F-43m ZnTe with [N_Te] = 1.1×10²¹ cm⁻³ (6.25% of Te sites), periodic array of neutral dopants, at the undoped r2SCAN+rVV10 lattice, no spin-orbit coupling by LAK on r2SCAN geometries (remark: the same calculation in HSE06 missed its lab check) → band-filling shift of the absorption edge for as many holes in the rigid bands of the dopant-free host 0.454 eV, hole optical mass from rigid-band filling of the pure host to the same carrier concentration 0.548 m_0, unscreened intraband plasma energy ħω_p of the dopant-free host with the Fermi level rigidly shifted to the same hole density 1.67 eV
Ti-doped GaN (P63mc, 2.78% of Ga sites substituted, 1.2×10²¹ cm⁻³), periodic array of neutral dopants, at the undoped r2SCAN lattice, site symmetry m, no spin-orbit coupling by LAK on r2SCAN geometries (remark: the same calculation in HSE06 missed its lab check; another form is close in energy, and other methods may prefer it; dopant states pin the Fermi level, so the carrier count is an estimate) → shift of the absorption onset to higher energy on filling the rigid bands of the undoped host with as many electrons 0.315 eV, electron optical mass (pristine host, rigid-band model, same carrier concentration) 0.249 m_0, bare plasma energy for the same number of electrons in the rigid bands of the undoped host 0.636 eV
InSb (F-43m) with Si on 6.25% of the Sb sites (9.0×10²⁰ cm⁻³), periodic array of neutral dopants, at the undoped r2SCAN+rVV10 lattice, no spin-orbit coupling by r2SCAN (remark: the same calculation in HSE06 missed its lab check) → blue shift of the absorption edge 0.611 eV, free-hole optical mass m_opt 0.402 m_0, ωp (unscreened) 1.76 eV
F-43m CdTe containing 9.0×10²⁰ cm⁻³ of Li_Cd defects (6.25% of Cd sites), periodic array of neutral dopants, at the undoped r2SCAN+rVV10 lattice, no spin-orbit coupling by TASK on r2SCAN geometries (remark: the same calculation in HSE06 missed its lab check) → blue shift of the absorption edge 0.500 eV, free-hole optical mass m_opt 0.679 m_0, ωp (unscreened) 1.35 eV
MgZnO2 (Pmc21) with Hf on 6.25% of the Mg sites (1.3×10²¹ cm⁻³), ordered alloy, periodic array of neutral dopants, at the undoped r2SCAN lattice, no spin-orbit coupling by LAK on r2SCAN geometries (remark: the same calculation in HSE06 missed its lab check) → shift of the absorption onset to higher energy on filling the rigid bands of the undoped host with as many electrons 1.577 eV, electron optical mass (pristine host, rigid-band model, same carrier concentration) 0.596 m_0, bare plasma energy for the same number of electrons in the rigid bands of the undoped host 2.47 eV
F-43m ZnSe containing 3.4×10²⁰ cm⁻³ of Na_Zn defects (1.56% of Zn sites), periodic array of neutral dopants, at the undoped r2SCAN lattice, no spin-orbit coupling by LAK on r2SCAN geometries (remark: the same calculation in HSE06 missed its lab check) → blue shift of the absorption edge 0.162 eV, free-hole optical mass m_opt 0.816 m_0, ωp (unscreened) 0.762 eV
GaAlAs2 (P-4m2) with Cd on 3.12% of the Ga sites (3.4×10²⁰ cm⁻³), ordered alloy, periodic array of neutral dopants, at the undoped r2SCAN lattice, no spin-orbit coupling by r2SCAN (remark: the same calculation in HSE06 missed its lab check) → blue shift of the absorption edge 0.120 eV, free-hole optical mass m_opt 0.513 m_0, ωp (unscreened) 0.959 eV